{"compound": "reaction Mo((CH3)3CN)2* → Mo(CH3C(CH2)(CH3)N)((CH3)3CN)* + H* on Mo(111)", "method": "harmonic transition-state theory on r2SCAN+rVV10//rev-vdW-DF2", "remark": "the same calculation in rev-vdW-DF2 missed its lab check on barriers", "base-10 logarithm of the forward reaction rate constant in s⁻¹ at 200 °C": 5.9, "base-10 logarithm of the forward reaction rate constant in s⁻¹ at 300 °C": 7.1, "base-10 logarithm of the forward reaction rate constant in s⁻¹ at 400 °C": 8.0, "common logarithm of the rate constant of the back reaction in s⁻¹ per site, at 300 °C and unit coverages": 4.6}
{"compound": "gas-phase reaction SiCl3(NHiPr) → SiCl3 + NHiPr", "method": "a collision-limit estimate on ωB97M(2)//PBE0-D3(BJ)", "remark": "not checked against measurements", "log10 of an upper bound on the high-pressure rate constant in s⁻¹ at 200 °C": -29.6, "log10 of an upper bound on the high-pressure rate constant in s⁻¹ at 300 °C": -20.9, "log10 of an upper bound on the high-pressure rate constant in s⁻¹ at 400 °C": -14.8}
{"compound": "orthorhombic titanium monosilicide", "space_group": "No. 62", "system": "carbon in an interstitial position, under 1 bar each of CH4 and H2, if no compound forms", "method": "RPBE on rescaled r2SCAN geometries", "remark": "not checked against measurements", "log₁₀ ceq (dissolved C atoms per host atom, T = 100 °C)": -30.5, "log₁₀ ceq (dissolved C atoms per host atom, T = 400 °C)": -14.6, "log₁₀ ceq (dissolved C atoms per host atom, T = 800 °C)": -7.0}
{"compound": "solution reaction HCl + Hf(OH)3(OHfF(OH)2) → HfFCl(OH)2 + Hf(OH)4 (solvent: water)", "system": "undissociated molecules at 1 mol/L in pure water, no explicit solvent", "method": "DLPNO-CCSD(T)/CBS//B3LYP-D4 plus ωB97M-V/SMD solvation", "remark": "checked against only a few measurements", "free energy of reaction ΔGr (T = 25 °C) [kJ/mol]": -22.2}